Calculated properties

Within PBE+D3(BJ), AlB7Sb8 (space group P-6m2, No. 187) is found to have a mass per unit volume of 5.497 g cm⁻³, an average nearest-neighbor distance ⟨d_NN⟩ of 2.302 angstrom, a cell parameter a of 3.862 angstrom, a lattice constant c of 25.18 angstrom and an average distance from the Sb site to its 3 nearest neighbors of 2.304 angstrom.
Within GGA-PBEsol, Al3PAs2 (space group P3m1, No. 156) is found to have a mass per unit volume of 3.290 g cm⁻³, an average nearest-neighbor distance ⟨d_NN⟩ of 2.411 angstrom, a cell parameter a of 3.964 angstrom, a lattice constant c of 9.708 angstrom and an average distance from the Al site to its 4 nearest neighbors of 2.428 angstrom.
InMg2Mn (space group Fm-3m, No. 225) was studied in GGA-PBE, where its mass per unit volume equals 4.510 g cm⁻³, its average nearest-neighbor distance ⟨d_NN⟩ equals 2.967 angstrom, its cell parameter a equals 6.851 angstrom and its average distance from the Mg site to its 8 nearest neighbors equals 2.967 angstrom.
Within GGA-PBEsol, ordered Ge0.375Si0.625 (space group Amm2, No. 38) is found to have a mass per unit volume of 3.549 g cm⁻³, an average nearest-neighbor distance ⟨d_NN⟩ of 2.374 angstrom, a cell parameter a of 3.899 angstrom, a b lattice parameter of 7.802 angstrom, a lattice constant c of 11.02 angstrom and an average distance from the Ge site to its 4 nearest neighbors of 2.407 angstrom.
Within GGA-PBEsol, Mg4NSbBr2 (space group I-4m2, No. 119) is found to have a mass per unit volume of 3.915 g cm⁻³, an average nearest-neighbor distance ⟨d_NN⟩ of 2.449 angstrom, a cell parameter a of 5.281 angstrom, a lattice constant c of 11.95 angstrom and an average distance from the Br site to its 4 nearest neighbors of 2.731 angstrom.
Within GGA-PBEsol, PbSnNb2O6 (space group P4/mmm) is found to have a mass per unit volume of 7.714 g cm⁻³, an average nearest-neighbor distance ⟨d_NN⟩ of 2.179 angstrom, a cell parameter a of 4.031 angstrom, a lattice constant c of 8.050 angstrom and an average distance from the Nb site to its 6 nearest neighbors of 2.015 angstrom.
Sn3TeSe5 (space group P3m1) was studied in PBE+D3(BJ), where its mass per unit volume equals 6.150 g cm⁻³, its average nearest-neighbor distance ⟨d_NN⟩ equals 2.763 angstrom, its cell parameter a equals 3.869 angstrom, its lattice constant c equals 18.30 angstrom and its average distance from the Sn site to its 6 nearest neighbors equals 2.775 angstrom.
Within GGA-PBE, copper dioxide (CuO2) (space group P4_2/mnm, No. 136) is found to have a mass per unit volume of 5.371 g cm⁻³, an average nearest-neighbor distance ⟨d_NN⟩ of 1.915 angstrom, a cell parameter a of 4.445 angstrom, a lattice constant c of 2.990 angstrom and a shortest interatomic distance involving Cu of 1.915 angstrom.
Within r²SCAN, ordered Ca0.2Sr0.8 (space group R-3m, No. 166) is found to have a mass per unit volume of 2.402 g cm⁻³, an average nearest-neighbor distance ⟨d_NN⟩ of 4.173 angstrom, a cell parameter a of 4.250 angstrom, a lattice constant c of 51.78 angstrom and an average distance from the Ca site to its 12 nearest neighbors of 4.186 angstrom.
Within GGA-PBE, Cd2Sb2O7 (space group Fd-3m) (-2% biaxial strain in the (001) plane) is found to have a mass per unit volume of 6.931 g cm⁻³, an average nearest-neighbor distance ⟨d_NN⟩ of 2.055 angstrom, a minimum distance from O to its nearest neighbors of 1.974 angstrom, a longest O–X distance (X = first-shell neighbor) of 2.244 angstrom and a perpendicular strain ε_⊥ along the (001) normal of 1.608 %.
Within r²SCAN, WTa2Si6 (space group C222, No. 21) is found to have a mass per unit volume of 9.368 g cm⁻³, an average nearest-neighbor distance ⟨d_NN⟩ of 2.547 angstrom, a cell parameter a of 4.711 angstrom, a b lattice parameter of 8.246 angstrom, a lattice constant c of 6.519 angstrom and an average distance from the W site to its 10 nearest neighbors of 2.668 angstrom.
Within PBE+D3(BJ), CuSe (space group Fm-3m) is found to have a mass per unit volume of 7.258 g cm⁻³, an average nearest-neighbor distance ⟨d_NN⟩ of 2.536 angstrom, a cell parameter a of 5.071 angstrom and a shortest interatomic distance involving Cu of 2.536 angstrom. Experiment gives CuSe (klockmannite, P63/mmc) a density of 6.122 g/cm³ (298 K, X-ray density).
Within GGA-PBE, SnCoCu2Te4 (space group C2, No. 5) is found to have a mass per unit volume of 5.964 g cm⁻³, an average nearest-neighbor distance ⟨d_NN⟩ of 2.594 angstrom, a cell parameter a of 8.623 angstrom, a b lattice parameter of 12.18 angstrom, a lattice constant c of 6.096 angstrom and a lattice parameter β (conventional cell) of 134.8 °.
Within GGA-PBEsol, aluminium nitride (AlN) (space group P-6m2, No. 187) is found to have a mass per unit volume of 3.853 g cm⁻³, an average nearest-neighbor distance ⟨d_NN⟩ of 2.073 angstrom, a cell parameter a of 2.818 angstrom, a lattice constant c of 2.569 angstrom and a shortest interatomic distance involving Al of 2.073 angstrom. As measured, AlN (P63mc) has a density of 3.3 g/cm³ (ceramic, 99% purity).
ZnSmSi (space group P4/nmm, No. 129) was studied in GGA-PBE, where its mass per unit volume equals 6.419 g cm⁻³, its average nearest-neighbor distance ⟨d_NN⟩ equals 2.773 angstrom, its cell parameter a equals 4.225 angstrom, its lattice constant c equals 7.066 angstrom and its average distance from the Zn site to its 4 nearest neighbors equals 2.613 angstrom.
Within rev-vdW-DF2, Sn2OS (space group P-4m2, No. 115) is found to have a mass per unit volume of 5.364 g cm⁻³, an average nearest-neighbor distance ⟨d_NN⟩ of 2.520 angstrom, a cell parameter a of 4.330 angstrom, a lattice constant c of 4.713 angstrom and an average distance from the Sn site to its 4 nearest neighbors of 2.520 angstrom.
ordered Zr0.5Ti0.5O2 (space group P-3m1, No. 164) was studied in PBE+D3(BJ), where its mass per unit volume equals 4.354 g cm⁻³, its average nearest-neighbor distance ⟨d_NN⟩ equals 2.053 angstrom, its cell parameter a equals 3.140 angstrom, its lattice constant c equals 9.070 angstrom and its average distance from the O site to its 3 nearest neighbors equals 2.053 angstrom. In the lab, Zr0.5Ti0.5O2 (orthorhombic, Pbcn) shows a density of 5.15 g/cm³ (theoretical density from unit cell).
Within GGA-PBE, niobium diarsenide (NbAs2) (space group I4/mmm, No. 139) is found to have a mass per unit volume of 7.928 g cm⁻³, an average nearest-neighbor distance ⟨d_NN⟩ of 2.778 angstrom, a cell parameter a of 3.442 angstrom, a lattice constant c of 8.584 angstrom and an average distance from the As site to its 10 nearest neighbors of 2.836 angstrom. In the lab, NbAs2 (monoclinic, C2/m) shows a density of 7.41 g/cm³.
Ta6BSi2 (space group P-62m, No. 189) was studied in GGA-PBE, where its mass per unit volume equals 13.66 g cm⁻³, its average nearest-neighbor distance ⟨d_NN⟩ equals 2.556 angstrom, its cell parameter a equals 6.935 angstrom, its lattice constant c equals 3.363 angstrom and its Ta-site bond distance averaged over the first neighbor shell equals 2.775 angstrom.
Within GGA-PBEsol, HfZr3Se8 (space group I-42m) is found to have a mass per unit volume of 6.438 g cm⁻³, an average nearest-neighbor distance ⟨d_NN⟩ of 2.635 angstrom, a cell parameter a of 6.488 angstrom, a lattice constant c of 13.28 angstrom and an average distance from the Se site to its 2 nearest neighbors of 2.666 angstrom.
Within GGA-PBEsol, vacancy-ordered double perovskite dicesium tin hexaiodide (-1% biaxial strain in the (001) plane) is found to have a mass per unit volume of 4.968 g cm⁻³, an average nearest-neighbor distance ⟨d_NN⟩ of 3.132 angstrom, a minimum distance from Cs to its nearest neighbors of 4.045 angstrom, a longest Cs–X distance (X = first-shell neighbor) of 4.092 angstrom and a perpendicular strain ε_⊥ along the (001) normal of 1.296 %.
Within rev-vdW-DF2, Ge2NbAsTe5 (space group P3m1, No. 156) is found to have a mass per unit volume of 6.539 g cm⁻³, an average nearest-neighbor distance ⟨d_NN⟩ of 2.821 angstrom, a cell parameter a of 4.002 angstrom, a lattice constant c of 17.41 angstrom and an average distance from the Nb site to its 6 nearest neighbors of 2.864 angstrom.
Ti2SC (space group P63/mmc) was studied in GGA-PBEsol, where its mass per unit volume equals 4.788 g cm⁻³, its average nearest-neighbor distance ⟨d_NN⟩ equals 2.226 angstrom, its cell parameter a equals 3.169 angstrom, its lattice constant c equals 11.15 angstrom and its average distance from the Ti site to its 3 nearest neighbors equals 2.141 angstrom. In the lab, it shows a density of 4.62 g/cm³ (theoretical density from lattice parameters) and a = 3.21, c = 11.2 Å (hexagonal).
Within GGA-PBEsol, cadmium hafnate (CdHfO3) (space group R32, No. 155) is found to have a mass per unit volume of 8.654 g cm⁻³, an average nearest-neighbor distance ⟨d_NN⟩ of 2.103 angstrom, a cell parameter a of 5.557 angstrom, a lattice constant c of 14.59 angstrom and an average distance from the Hf site to its 6 nearest neighbors of 2.090 angstrom.